Calculated properties

Calculations on La₄O₄STe [Cmmm] with r2SCAN yield a frequency of the lowest Γ-point optical mode (negative values denote imaginary frequencies) of 47.81 cm⁻¹.
With PBEsol, we obtain for SnGe3 [R3m] a frequency of the lowest Γ-point optical mode (negative values denote imaginary frequencies) of 38.01 cm⁻¹.